Calculated properties

* an O vacancy near the interface of SiO2 on relaxed Si0.5Ge0.5(001), 0.0 Å into the amorphous SiO2 from interface 1: HISS (remark: one site in one model; shallow levels aren't counted) q (E_VBM ≤ EF ≤ E_CBM, Si0.5Ge0.5) 0.00 e